ordered Ga0.75Al0.25As0.5Sb0.5 (Pm), Pb_Ga (site 3 of 3), 1 in 12
functional: DFT (r2SCAN)
calculated energy of the lowest unoccupied state relative to the highest occupied state: 0.000 eV

CuYMgP2 (P3m1), In_Mg, 1 in 9
functional: r2SCAN+SOC
calculated energy of the lowest unoccupied state relative to the highest occupied state: 0.000 eV

SnPb3S4 (P2_1/m), v_Pb⁰ (site 3 of 3), 32-atom cell
functional: DFT (PBEsol)
calculated energy of the lowest unoccupied state relative to the highest occupied state: 0.000 eV

ordered ZnS0.625Te0.375 (P3m1)
functional: vdW-DF-cx
calculated energy of the lowest unoccupied state relative to the highest occupied state: 0.146 eV

AgInSe2 (R-3m), C substituting for Se, 12.5% C
functional: r2SCAN+D3(BJ)-ATM
calculated energy of the lowest unoccupied state relative to the highest occupied state: 0.000 eV

HfVBr6 (P-31m), neutral Hf interstitial, 24-atom cell
functional: rev-vdW-DF2
calculated energy of the lowest unoccupied state relative to the highest occupied state: 0.000 eV

ordered Hf0.5Zr0.5S0.5Se1.5 (P2/m), As_Se (site 2 of 3), 1 in 12
functional: rVV10
calculated energy of the lowest unoccupied state relative to the highest occupied state: 0.000 eV

trirutile-type nickel tantalate
functional: AM05
calculated energy of the lowest unoccupied state relative to the highest occupied state: 0.507 eV